First-principles data

Task: estimate the r2SCAN+rVV10 result for K3La3TiS8 (R-3m, #166).
Answer: mean K Bader volume 21.5 Å^3, mean La Bader volume 21.6 Å^3, mean Ti Bader volume 9.4 Å^3 and mean S Bader volume 34.1 Å^3

Task: estimate the r2SCAN+rVV10 result for Y6Si2BiTe3 (C2/m, #12).
Answer: mean Y Bader volume 16.8 Å^3, mean Si Bader volume 36.3 Å^3, mean Bi Bader volume 41.5 Å^3 and mean Te Bader volume 41.4 Å^3

Task: estimate the r2SCAN+rVV10 result for PuP2H8Cl6 (Fm-3m, #225).
Answer: mean Pu Bader volume 17.7 Å^3, mean P Bader volume 9.9 Å^3, mean H Bader volume 8.5 Å^3 and mean Cl Bader volume 32.4 Å^3

Q: What does r²SCAN give for CeRu4B4 (I41/acd, #142)?
A: The mean Ce Bader volume is 16.7 Å^3, the mean Ru Bader volume is 14.3 Å^3 and the mean B Bader volume is 7.8 Å^3.

Q: What does r2SCAN+rVV10 give for Li3Cr2UTe6 (C2/m, #12)?
A: The mean Li Bader volume is 4.1 Å^3, the mean Cr Bader volume is 12.9 Å^3, the mean U Bader volume is 22.7 Å^3 and the mean Te Bader volume is 40.3 Å^3.

Q: What does r²SCAN give for CuAuZn4 (C2/m, #12)?
A: The mean Cu Bader volume is 13.2 Å^3, the mean Au Bader volume is 20.1 Å^3 and the mean Zn Bader volume is 12.7 Å^3.

Task: estimate the r²SCAN result for La2Pt6AlSi (Pmmn, #59).
Answer: mean La Bader volume 20.6 Å^3, mean Pt Bader volume 23.5 Å^3, mean Al Bader volume 6.2 Å^3 and mean Si Bader volume 10.4 Å^3

Task: estimate the r2SCAN+U result for K2UI5 (Pnma, #62).
Answer: mean K Bader volume 23.4 Å^3, mean U Bader volume 24.5 Å^3 and mean I Bader volume 51.7 Å^3

Q: What does r²SCAN give for Ag5AuF4 (Cm)?
A: The mean Ag Bader volume is 17.9 Å^3, the mean Au Bader volume is 21.4 Å^3 and the mean F Bader volume is 12.6 Å^3.

Q: What does r²SCAN give for Nb12AuSn3 (Pmmm)?
A: The mean Nb Bader volume is 17.1 Å^3, the mean Au Bader volume is 22.9 Å^3 and the mean Sn Bader volume is 22.2 Å^3.

Task: estimate the r2SCAN+rVV10 result for NaGaHfCl6 (P-31c, #163).
Answer: mean Na Bader volume 9.0 Å^3, mean Ga Bader volume 23.7 Å^3, mean Hf Bader volume 11.5 Å^3 and mean Cl Bader volume 32.8 Å^3

Task: estimate the r²SCAN result for SmCrB4 (Pbam, #55).
Answer: mean Sm Bader volume 15.0 Å^3, mean Cr Bader volume 9.7 Å^3 and mean B Bader volume 9.2 Å^3

Task: estimate the r2SCAN+rVV10 result for MgMoTeO6 (P21212).
Answer: mean Mg Bader volume 4.9 Å^3, mean Mo Bader volume 10.1 Å^3, mean Te Bader volume 15.3 Å^3 and mean O Bader volume 14.3 Å^3

Q: What does r²SCAN give for Ca2Pd2Cu (Immm, #71)?
A: The mean Ca Bader volume is 14.3 Å^3, the mean Pd Bader volume is 26.8 Å^3 and the mean Cu Bader volume is 20.5 Å^3.

Q: What does r2SCAN+rVV10 give for NaTl2ScCl6 (P21/c, #14)?
A: The mean Na Bader volume is 8.6 Å^3, the mean Tl Bader volume is 31.0 Å^3, the mean Sc Bader volume is 9.5 Å^3 and the mean Cl Bader volume is 30.5 Å^3.

Task: estimate the r²SCAN result for ScNb2 (I4/mmm, #139).
Answer: mean Sc Bader volume 12.8 Å^3 and mean Nb Bader volume 23.8 Å^3

Task: estimate the r²SCAN result for Y3O3Se (R-3, #148).
Answer: mean Y Bader volume 15.2 Å^3, mean O Bader volume 15.0 Å^3 and mean Se Bader volume 31.4 Å^3

Q: What does r2SCAN+rVV10 give for Ta2NiSe6 (C2/m, #12)?
A: The mean Ni Bader volume is 13.3 Å^3, the mean Ta Bader volume is 13.1 Å^3 and the mean Se Bader volume is 26.2 Å^3.

Task: estimate the r²SCAN result for MgMoRu2 (Fm-3m).
Answer: mean Mg Bader volume 4.7 Å^3, mean Mo Bader volume 14.6 Å^3 and mean Ru Bader volume 19.3 Å^3

Q: What does r²SCAN give for Ti2Pd3Au3 (R32, #155)?
A: The mean Ti Bader volume is 10.0 Å^3, the mean Pd Bader volume is 17.1 Å^3 and the mean Au Bader volume is 19.4 Å^3.

Q: What does r²SCAN give for Hf2RhAu (C2/m, #12)?
A: The mean Hf Bader volume is 13.9 Å^3, the mean Rh Bader volume is 22.3 Å^3 and the mean Au Bader volume is 25.0 Å^3.

Task: estimate the r²SCAN result for RhO(SO4) (C2/c).
Answer: mean Rh Bader volume 11.1 Å^3, mean S Bader volume 3.5 Å^3 and mean O Bader volume 13.0 Å^3

Task: estimate the r2SCAN+rVV10 result for In5Br4Cl (R-3m, #166).
Answer: mean In Bader volume 31.1 Å^3, mean Br Bader volume 38.9 Å^3 and mean Cl Bader volume 32.2 Å^3

Task: estimate the r²SCAN result for VW5Al2 (P-4m2, #115).
Answer: mean V Bader volume 10.6 Å^3, mean W Bader volume 19.2 Å^3 and mean Al Bader volume 6.8 Å^3